Calculated properties

## BaAg2Al, (11-20) film, about 11 Å thick (on the ordered crystal's own axes), with Au for the outermost Ag
BEEF-vdW results
density of states within about 0.2 eV of the Fermi level: 0.741 states/eV per atom

## CoPt2Cu2 (space group R3m), (11-20) surface, 6.7 Å film
HSE06 results
work function: 4.5 eV

## Sc2Mn3Ge (space group P63/mmc), (10-10) surface, 12.7 Å film
PBEsol results
density of states within about 0.2 eV of the Fermi level: 0.858 states/eV per atom
spin polarisation near the Fermi level: 0.14 %
largest spin moment on one atom: 3.278 μB

## CuCoAl (space group P-62m)
LDA results
magnetic moment: 0.2 μB per atom